Cu2ZnGeS2Te2 (C2), bromine substitutional on sulfur (Br_S), 1/8 substitution by r2SCAN -> cell spin magnetic moment 0.993 μ_B, largest atomic spin magnetic moment 0.153 μ_B
MgHf4TiNi6 (Imm2) by PBEsol -> near-Fermi-level density of states (DOS, window half-width ≈ 0.4 eV) 0.791 states/eV per atom, excess enthalpy over a mechanical mixture of Immm MgTi5Ni6 and Immm MgHf5Ni6 -2.427 meV per atom
CsAgS3 (C2/c) by PBEsol -> volume 27 Å³/atom
Ru4Pd4Sb3As (P-43m) by r²SCAN+SOC -> near-Fermi-level density of states (DOS, window half-width ≈ 0.4 eV) 0.564 states/eV per atom, excess enthalpy over a mechanical mixture of F-43m RuPdSb and F-43m RuPdAs 5.095 meV per atom
Ca4RhAg3 (R-3m), (10-10) facet, 5.8 Å slab by r2SCAN -> near-Fermi-level density of states (DOS, window half-width ≈ 0.2 eV) 0.492 states/eV per atom
AgCu8 (R-3), (0001) facet, 12.5 Å slab by MS-B86bl (remark: doubtful) -> near-Fermi-level density of states (DOS, window half-width ≈ 0.2 eV) 0.345 states/eV per atom
Sc4IrCu2Zn (R-3m), (10-10) facet, 6.6 Å slab by r²SCAN+D3(BJ)-ATM -> work function Φ 3.4 eV
NiAs-type ScTe, tungsten substitutional on scandium (W_Sc), x_W = 5.56% by HSE06 -> near-Fermi-level density of states (DOS, window half-width ≈ 0.4 eV) 0.545 states/eV per atom
V5Al3 (I-4m2), (100) facet, 7.4 Å slab by PET-OMAD-S (machine-learned potential) -> specific surface energy 2.2 J/m^2
RuIr2Cu2Al4 (C2), gold substitutional on ruthenium (Au_Ru), 1/4 substitution by r2SCAN -> unit-cell edge length a 5.667 Å, cell length b 5.681 Å, lattice constant c 9.274 Å, average nearest-neighbor distance at the 8-coordinate dopant site 2.610 Å, relative change in mean atomic volume 0.771 %
NaNiO2 (P2_1/c), (010) facet, 6.0 Å slab by r2SCAN -> electron affinity (EA) 3.5 eV
La3RuSn (P21/m), (010) surface, 10.9 Å film by vdW-DF-C09 -> near-Fermi-level density of states (DOS, window half-width ≈ 0.2 eV) 0.834 states/eV per atom
Ru2Ge3 (P-4c2) by r2SCAN -> average electron effective mass 1.96 mₑ
V2PdAgS4 (P-3m1), neutral palladium-on-sulfur antisite (Pd_S) (next to 1 Ag and 3 V), 32-atom supercell, referenced to the pure elements by PBEsol -> formation energy E_f 3.3 eV
MgTi5Ni6 (C2/m), hafnium substitutional on titanium (Hf_Ti) (site 2 of 3), 1/10 substitution by PET-OMAD-S (machine-learned potential) -> ΔE_sub 0.1 eV
In4Ga4As3Sb5 (P1), neutral antimony-on-gallium antisite (Sb_Ga) (site 4 of 4), 32-atom supercell, referenced to the pure elements by HSE06 (remark: doubtful: it includes the strain energy of another functional's geometry) -> formation energy E_f 2.0 eV
In6AlP2As5 (R3m) by PBEsol -> C33 113.3 GPa, C44 25.54 GPa, Poisson's ratio (Voigt–Reuss–Hill average) 0.292, Vickers hardness (empirical model) 4.404 GPa
B1 GaN, (110) facet, 13.4 Å slab by PBEsol+D3(BJ) -> work function Φ 4.8 eV [measured: GaN (P63mc): work function 4.1 eV]
Ti2As (Pnma), (001) surface, 16.3 Å film by HSE06 -> work function Φ 4.1 eV
CaPt2GeSi (P4/nmm), (100) facet, 8.5 Å slab by vdW-DF3-opt2 (remark: doubtful: it includes the strain energy of another functional's geometry) -> specific surface energy 1.1 J/m^2
HfPt4S2Se8 (Cm), ultrathin sheet, 1L by rVV10 -> computed energy gap 0.6 eV
Cs3AuGe4 (Pmmn), (100) facet, 7.1 Å slab by PBEsol -> computed energy gap 0.9 eV
MgSc5Pt4 (P4/mmm), (101) surface, 9.8 Å film by mBEEF -> work function Φ 3.9 eV
Ti2Pt2Se7Te (Pm), iron substitutional on platinum (Fe_Pt) (next to 5 Se and 1 Te), 1/4 substitution by r²SCAN+rVV10 -> unit-cell edge length a 6.322 Å, cell length b 3.655 Å, lattice constant c 11.59 Å, average nearest-neighbor distance at the 6-coordinate dopant site 2.463 Å, relative change in mean atomic volume -1.163 %